Computed values

At the r2SCAN+rVV10//rev-vdW-DF2 level, Me-amd adsorbed on Ru(10-15) precovered with 23.6 B per nm² (1.35 nm² cell, Me-amd: N,N'-dimethylacetamidinate) (remark: the same calculation in rev-vdW-DF2 missed its lab check on clean surfaces; the surface itself rearranges; the layer rearranges into a higher form than its reference, and a lower one may exist; the search may have missed a lower arrangement of the layer) shows a formation energy referenced to gas-phase CH4, NH3 and H2 of 1.64 eV and an E_ads − E_ads(clean surface), positive if weaker of -0.59 eV.

At the r2SCAN level, an O atom (bonded to 3 In; to 4 In without the defect; 2.84 Å from the defect) at an O vacancy with one H 3.8 Å away (charge -1; as H on metal; the missing O was bonded to 3 In; the metals nearest to the vacant site are In at 1.8 Å, In at 1.9 Å, In at 2.2 Å, In at 3.5 Å and In at 3.5 Å) in amorphous In2O3 (remark: not checked against measurements; a learned potential made the glass; it may ionize in a larger cell; metals trap two of the electrons, and in HSE06 such forms are almost never as stable as charge +1; without the cell's charged background, about 0.2 eV higher per unit of positive charge; with the core hole its sign may differ) shows an initial-state contribution to the O 1s binding energy shift from the average over O atoms in the defect-free film of 0.02 eV and an O 1s BE shift (initial state only, same atom, defective minus pristine) of -0.06 eV.

At the RPBE-D3//r2SCAN+rVV10 level, trisilylamine adsorbed on fluorinated bixbyite Y2O3(111), with 3.1 bridging F per nm² (non-dissociative adsorption, θ = 0.52 nm⁻²) (remark: not checked against measurements) shows an E_ads (negative for stable adsorption) of -0.93 eV.

According to PBEsol, bulk diffusion of H in W (remark: the same calculation in r2SCAN missed its lab check) has an energy of H in the substitutional position above its ground-state configuration there of 2.12 eV and an excess energy of H on an interstitial site over the most favorable H configuration there of 0.00 eV.